Task: estimate the MACE-MPA-0 (machine-learned potential) result for Bi₈Mg₄Eu₃Sr (Amm2, no. 38).
Answer: atomic volume 31.5 Å^3/atom

Q: What does LDA give for NiWP (P-62m, no. 189)?
A: The density of electronic states g(E) within roughly 0.4 eV on either side of the Fermi level is 0.593 states/eV per atom.

Task: estimate the TASK result for a film, in (010) orientation, of AlGaN₂ (about 8 Å thick, with B for the outermost Ga).
Answer: calculated minimum vertical band gap 2.348 eV

Task: estimate the HSE06 result for the (11-20) surface of HfV3In2C2 (P3m1) (7.6 Å film).
Answer: density of electronic states g(E) within roughly 0.2 eV on either side of the Fermi level 0.341 states/eV per atom

Task: estimate the r2SCAN+rVV10 result for MnAgAl2 (P4/mmm).
Answer: density of electronic states g(E) within roughly 0.4 eV on either side of the Fermi level 0.352 states/eV per atom, spin polarization near EF -8.83 % and maximum site-projected spin moment 3.082 Bohr magnetons

Q: What does HSE06+D3(BJ) give for Cl_S in ZrSSe (P6₃mc, no. 186) (1 in 8)?
A: The calculated widest gap in the density of states around EF is 1.073 eV and the calculated occupied-unoccupied gap is 0.000 eV.
Measurements on ZrSSe (P-3m1) find a band gap of 1.46 eV (single crystal, n-type, approximate).

Q: What does LDA give for a neutral P vacancy in CrPd5P (P4/mmm) (28-atom cell, from the pure elements)?
A: The ΔEf is 3.23 eV.

Q: What does r²SCAN give for In_Ta in C15 V₂Ta (Fd-3m, no. 227) (1 in 8)?
A: The density of electronic states g(E) within roughly 0.4 eV on either side of the Fermi level is 1.016 states/eV per atom.

Task: estimate the HSE06 result for MgPdGa (I4mm).
Answer: density of electronic states g(E) within roughly 0.2 eV on either side of the Fermi level 0.236 states/eV per atom and average Fermi velocity 10.39 10⁵ m/s

Task: estimate the TPSSh result for Ba_Rb in RbICl (P-1, no. 2) (1 in 10).
Answer: calculated widest gap in the density of states around EF 1.274 eV, calculated occupied-unoccupied gap 1.274 eV, total spin moment ms of the cell 1 Bohr magnetons and maximum site-projected spin moment 0.357 Bohr magnetons

Q: What does r2SCAN+D3(BJ) give for Ti3AlN (Cmcm)?
A: The enthalpy of formation is -1.13 eV atom⁻¹.

Q: What does PBEsol give for BaSbAsP (Cm, no. 8)?
A: The enthalpy of formation is -0.57 eV atom⁻¹.

Q: What does r²SCAN give for a neutral N vacancy (next to 6 In) in ScInN2 (Pmmm) (24-atom cell)?
A: The calculated widest gap in the density of states around EF is 0.631 eV and the calculated occupied-unoccupied gap is 0.000 eV.

Task: estimate the r2SCAN+SOC result for the (11-20) Nb₂CN surface (P6₃/mmc, no. 194) (7.8 Å film).
Answer: density of electronic states g(E) within roughly 0.2 eV on either side of the Fermi level 0.513 states/eV per atom

Q: What does r²SCAN give for the (100) surface of Ag8In3 (C2/m) (9.0 Å film) (remark: doubtful)?
A: The density of electronic states g(E) within roughly 0.2 eV on either side of the Fermi level is 0.406 states/eV per atom.

Q: What does PET-OMat-S (machine-learned potential) give for Zn₅Mn₂ (C2/c, no. 15) (remark: not the ground state)?
A: The enthalpy of formation is 0.01 eV atom⁻¹.

Task: estimate the HISS result for In_Si in Ni₄Hf₃Ge₂Si₂ (C2/m, no. 12) (1 in 6).
Answer: density of electronic states g(E) within roughly 0.4 eV on either side of the Fermi level 0.241 states/eV per atom

Task: estimate the r2SCAN+rVV10 result for Bi substituting for Fe (next to 8 Fe) in Fe3Si (Fm-3m) (1 in 24).
Answer: density of electronic states g(E) within roughly 0.4 eV on either side of the Fermi level 0.757 states/eV per atom, spin polarization near EF -45.45 %, total spin moment ms of the cell 50.54 Bohr magnetons and maximum site-projected spin moment 2.754 Bohr magnetons

Q: What does r²SCAN give for Ir substituting for Ag in Ag (Fm-3m) (1 in 27)?
A: The lattice constant a is 4.091 Å, the ⟨d⟩ from the doped site to its 12 NNs is 2.868 Å and the relative change in volume per atom is -0.881 %.

Q: What does MACE-MPA-0 (machine-learned potential) give for GaZnCuIr (I-4m2, no. 119)?
A: The frequency of the lowest Γ-point optical mode (negative values denote imaginary frequencies) is 69.77 cm-1.

Q: What does HSE06 give for a film, in (001) orientation, of Au₃Pd₄ (about 10 Å thick ({110} on the underlying cubic axes), with Ag for the outermost Pd)?
A: The WF is 4.03 eV.

Task: estimate the r²SCAN result for DyAl2Si2 (P-3m1) (remark: not the ground state).
Answer: density of electronic states g(E) within roughly 0.2 eV on either side of the Fermi level 0.837 states/eV per atom, spin polarization near EF -79.27 % and maximum site-projected spin moment 4.599 Bohr magnetons

Task: estimate the PBEsol result for BiNiSe (P2₁3, no. 198).
Answer: enthalpy of formation -0.28 eV atom⁻¹

Task: estimate the BEEF-vdW result for P_S (site 4 of 7) in Ga₄SnS₇ (Pc, no. 7) (1 in 14).
Answer: calculated widest gap in the density of states around EF 1.856 eV and calculated occupied-unoccupied gap 0.000 eV
When undoped Ga4SnS7 (monoclinic, Pc) is measured, the band gap is 3.1 eV.